Compound	Symmetry	Theory	E_f [eV/atom]
CuNb2Si2	Immm	MACE-MPA-0 (machine-learned potential)	-0.53
SnZrHfC	P-3m1	PET-OMat-S (machine-learned potential)	-0.83
Sn2AgIn2	P3m1	BLYP	0.07
MgInZr2	P4/mmm	HSE06	-0.14